First-principles data

cubic Cu3NaSe4Ti (space group P-43m) was studied in DFT-r2SCAN, where its ρ equals 4.77 g/cm³, its signed distance to the hull of all other phases (positive above) equals 0 meV/atom and its E_coh equals 3.86 eV per atom. Within DFT-r2SCAN, CaAuPb (space group Pmmn) is found to have a ρ of 9.70 g/cm³, a signed distance to the hull of all other phases (positive above) of -22 meV/atom, an E_coh of 3.44 eV per atom and an electronic density of states at the Fermi level N(E_F) of 0.30 per eV per atom.